Computed values

| Compound | Space group | Functional | Remark | Result | lab value |
|---|---|---|---|---|---|
| alpha-Ta | - | r2SCAN | - | electronic density of states near the Fermi level (within about 0.4 eV) 1.285 states/eV per atom; directionally averaged bare plasma frequency 8.867 eV; ρ0λ averaged over transport directions 4.324 10⁻¹⁶ Ω m² | plasma energy 6.2 eV |
| RbHI₂ | I4/mcm, tetragonal | PBEsol+D3(BJ) | without LO-TO splitting | maximum zone-center phonon frequency (no LO-TO splitting) 1070 1/cm | - |
| FePt | Pmma | HSEsol | - | total magnetic moment per atom 0.00 μB per atom | FePt (L1_0, P4/mmm): saturation moment per atom 1.7 μB (approximate value, magnetometry) |
| Cs₂LiOCl | P4/mmm, tetragonal | MS0 | - | average electron effective mass 0.43 m_e | - |